Computed values

[PBEsol] AgAu2GeSr(010) slab in #44, 9.0 Å thick film: density of states within about 0.2 eV of the Fermi energy = 0.432 states/eV per atom
[HSE06] IrLaSn3, thin film exposing the (100) face, roughly 10 angstroms thick, using the ordered phase's crystallographic axes, outermost tin atoms replaced by aluminum: density of states within about 0.2 eV of the Fermi energy = 0.416 states/eV per atom
[WC] Mo3Ta2 in #166: density of states within about 0.2 eV of the Fermi energy = 0.486 states/eV per atom
[r²SCAN+SOC] InPdTiZr(110) slab in #99, 10.6 Å thick film: density of states within about 0.2 eV of the Fermi energy = 0.883 states/eV per atom
[PBEsol] W2Pt4Ni3, (100) film, about 8 Å thick (on the ordered crystal's own axes): density of states within about 0.2 eV of the Fermi energy = 0.859 states/eV per atom
[r²SCAN+D3(BJ)-ATM] SrMgPd4Sn2 in R-3m, (11-20) surface, 6.8 Å film (remark: doubtful): density of states within about 0.2 eV of the Fermi energy = 0.413 states/eV per atom
[HISS] La4Pt4Sr, thin film exposing the (100) face, roughly 10 angstroms thick, using the ordered phase's crystallographic axes, outermost lanthanum atoms replaced by scandium: density of states within about 0.2 eV of the Fermi energy = 0.585 states/eV per atom
[HISS] Cu3Ni2Pt(11-20) slab in #187, 3.9 Å thick film: density of states within about 0.2 eV of the Fermi energy = 0.252 states/eV per atom, spin polarization P close to the Fermi level = 8.01 %, largest local magnetic moment (spin contribution) = 1.020 μB
[HISS] IrNi3(110) slab in #123, 11.0 Å thick film (remark: doubtful: the cells may be in different spin or electronic states, so their differences needn't come from the stated change): density of states within about 0.2 eV of the Fermi energy = 0.225 states/eV per atom, spin polarization P close to the Fermi level = -3.40 %, largest local magnetic moment (spin contribution) = 1.343 μB
[PBEsol] Ra2Sn(111) slab in #225, 14.7 Å thick film: density of states within about 0.2 eV of the Fermi energy = 0.511 states/eV per atom
[HSE06] WC-type HfS in P-6m2, (11-20) surface, 11.7 Å film: density of states within about 0.2 eV of the Fermi energy = 0.397 states/eV per atom
[LDA] CS3Y4(100) slab in #139, 13.4 Å thick film: density of states within about 0.2 eV of the Fermi energy = 0.364 states/eV per atom
[PBEsol] Pd6BBi2 in Fm-3m, (111) surface, 19.3 Å film: density of states within about 0.2 eV of the Fermi energy = 0.560 states/eV per atom
[rev-vdW-DF2] VS2 in Cmce, sheet, 3 layers: density of states within about 0.2 eV of the Fermi energy = 0.547 states/eV per atom, spin polarization P close to the Fermi level = -32.52 %, largest local magnetic moment (spin contribution) = 0.750 μB
[HISS] As2CaY2(100) slab in #127, 11.6 Å thick film: density of states within about 0.2 eV of the Fermi energy = 0.102 states/eV per atom
[AM05] S6Sc5Y(010) slab in #12, 16.5 Å thick film: density of states within about 0.2 eV of the Fermi energy = 0.458 states/eV per atom
[HISS] F2ORe in #12, ultrathin sheet, layer count 2 (remark: doubtful: the k-mesh, or the interpolation on it, may be too coarse): density of states within about 0.2 eV of the Fermi energy = 0.179 states/eV per atom
[HSE06] Nb2Ta9(110) slab in #12, 8.9 Å thick film: density of states within about 0.2 eV of the Fermi energy = 0.877 states/eV per atom
[HISS] In5Sr in #191: density of states within about 0.2 eV of the Fermi energy = 0.424 states/eV per atom
[r2SCAN] Al4Au3Ca2Si2(110) slab in #65, 8.1 Å thick film: density of states within about 0.2 eV of the Fermi energy = 0.392 states/eV per atom
[r²SCAN+rVV10] Ag5BiPd6(010) slab in #65, 12.5 Å thick film: density of states within about 0.2 eV of the Fermi energy = 0.258 states/eV per atom
[TM] Mg2Pd2Sc(0001) slab in #164, 11.0 Å thick film (remark: doubtful): density of states within about 0.2 eV of the Fermi energy = 0.585 states/eV per atom
[PBEsol] Br2Cl4Cs2Ir in #139: density of states within about 0.2 eV of the Fermi energy = 0.809 states/eV per atom, spin polarization P close to the Fermi level = -70.19 %, G_Hill = 5.98 GPa, VRH Young's modulus = 15.33 GPa, elastic stiffness constant C11 = 22.27 GPa, elastic stiffness constant C12 = 6.17 GPa
[WC] MgRhPdZn in F-43m, (110) surface, 8.6 Å film (remark: doubtful): density of states within about 0.2 eV of the Fermi energy = 0.339 states/eV per atom